Computed values

crystal  system  functional  lowest harmonic wavenumber [cm-1]
gaseous Zr(C7H7)(C5H4Me) (C7H7 has SMILES C1=CC=C[CH-]C=C1)  from the crystal with space group P21/c, Z = 4 per primitive cell  rev-vdW-DF2  5
gaseous Pb(C6H12NS2)2 (C6H12NS2 has SMILES CCN(C(=S)[S-])C(C)C)  from the crystal with space group C2/c, 2 formula units per primitive cell  rev-vdW-DF2  8